First-principles data

Formula, System, Functional, Remark, Activation barrier relative to the adsorbed reactant [eV]
"loss of one H atom from adsorbed CH₃C(C)C(CH₃)CHO to the Ru(101̄5) surface, leaving CH₃C(C)C(CH₃)CO* and H*", -, RPBE//rev-vdW-DF2, -, 0.82
the reaction SiH4* → SiH3* + H* on Mo(110) precovered with 2.9 (CH3)3CN per nm², 1.75 nm² cell, r2SCAN+rVV10//rev-vdW-DF2, the same calculation in rev-vdW-DF2 missed its lab check on clean surfaces' barriers; it may split as it lands, 0.18